crystal; space group; case; theory; result
ZrNb2Rh5; Pbam; -; r2SCAN; "real permittivity ε′ at 633 nm 4.0; absorptive part ε_2 of the complex permittivity for 633 nm light 31"
LuY3O6; C2; -; r2SCAN; "second-order elastic constant C44 76.6 GPa; second-order elastic constant C55 57.1 GPa; second-order elastic constant C66 76.6 GPa; second-order elastic constant C15 0.2 GPa; second-order elastic constant C25 0.0 GPa; second-order elastic constant C35 0.2 GPa"
CaIrSb2; P4/nmm; -; r2SCAN; "number of 5d electrons per iridium atom in filled states 8.2; iridium 5d band centre (filled states only, Fermi level at zero) -3.23 eV; number of 5s electrons per antimony atom in filled states 1.7; antimony 5s band centre (filled states only, Fermi level at zero) -9.69 eV; number of 5p electrons per antimony atom in filled states 3.7; antimony 5p band centre (filled states only, Fermi level at zero) -3.40 eV"
NHS7; Pnma; -; r2SCAN+rVV10; "nearest-neighbour bond length d(N–H) 1.02 Å; nearest-neighbour bond length d(N–S) 1.67 Å; S–S nearest-neighbor distance 2.05 Å"
Rb2NaScSb2; Ibam; 121Sb Mössbauer parameters; r2SCAN+rVV10; "antimony isomer shift referenced to InSb 1.24 mm/s; antimony nuclear quadrupole coupling e²Qq -3.63 mm/s; electric field gradient V_zz at Sb 8.28 ×10²¹ V/m²; asymmetry parameter of the electric field gradient at Sb 0.04"
Fr2RbAlCl6; Fm-3m; -; r2SCAN+rVV10; "electric field gradient V_zz at Fr 0.00 ×10²¹ V/m²; electric field gradient V_zz at Rb 0.00 ×10²¹ V/m²; electric field gradient V_zz at Al 0.00 ×10²¹ V/m²; electric field gradient V_zz at Cl 9.82 ×10²¹ V/m²; asymmetry parameter of the electric field gradient at Cl 0.00; magnitude of C_Q(Cl) 19.4 MHz"
BaMoO3; Cm; -; r2SCAN+U; "electron effective mass along b 1.7 m₀; electron mass 19° off the ab-plane normal 23 m₀"
Ag2Au2Sn; P4/mbm; -; r2SCAN; "spectral width of the hyperbolic regime 0.00 eV; average imaginary part of the interband relative permittivity (800–2500 nm) 62"
RbKNa2I4; P2/m; -; r2SCAN+rVV10; "hole effective mass at 6 degrees from the direction perpendicular to the bc plane 2.5 m₀; hole eff. mass (b direction) 2.5 m₀; valence-band hole effective mass at an angle of 6° to c 2.6 m₀"
MgZrNi2; P4/mmm; -; r2SCAN; "450 nm reflectance 45 %; 550 nm reflectance 44 %; 633 nm reflectance 45 %; 650 nm reflectance 47 %"
Mn2AuI8; C2/m; -; r2SCAN+U+rVV10; "average Bader volume of Mn 14.5 Å³; average Bader volume of Au 26.8 Å³; average Bader volume of I 44.9 Å³"
Sr3CaPd; C2/m; -; r2SCAN; "second-order elastic constant C44 10.0 GPa; second-order elastic constant C55 10.3 GPa; second-order elastic constant C66 10.5 GPa; second-order elastic constant C15 1.6 GPa; second-order elastic constant C25 -0.1 GPa; second-order elastic constant C35 1.5 GPa"
LaTiGe3; P63/mmc; -; r2SCAN; "lightness (L*) 77; CIELAB a* (+ red, − green) 0.00; CIELAB b* -4; CIELAB chroma C* 4"
CaPdSn; P-62m; -; HSE06; calculated band gap E_g 0.0 eV
SrCuMnTe3; P21/m; -; r2SCAN+rVV10; "ρ × λ (worst axis) 77.1 ×10⁻¹⁶ Ω m²; current spin polarization 63 %"
ScIrAl; Pnma; -; r2SCAN; "lightness (L*) 76; CIELAB a* (+ red, − green) 2; CIELAB b* -4; CIELAB chroma C* 4"